DFT results

At the SCAN level, tetragonal AuInSe$_2$ [I4/mcm] (remark: doubtful) shows a density of states N(E) averaged over approximately E$_F$ ± 0.2 eV of 0.147 states/eV per atom.

According to MS2, cubic MnPd$_2$Li [Fm-3m] has a density of states N(E) averaged over approximately E$_F$ ± 0.2 eV of 0.247 states/eV per atom, an average Fermi velocity of 7.976 10⁵ m/s, a spin polarization near the Fermi level of -1.44 % and a largest local magnetic moment (spin contribution) of 3.984 μB.

According to DFT (PBEsol), rhombohedral Hf$_2$Nb$_2$VC$_5$ [R3m] (pressure: 4.5 GPa) has a density of states N(E) averaged over approximately E$_F$ ± 0.2 eV of 0.339 states/eV per atom.

At the DFT (PBEsol) level, FeGa2S4 [P-42m] (remark: not the ground state) shows a density of states N(E) averaged over approximately E$_F$ ± 0.2 eV of 0.279 states/eV per atom, a spin polarization near the Fermi level of -99.98 % and a largest local magnetic moment (spin contribution) of 3.006 μB.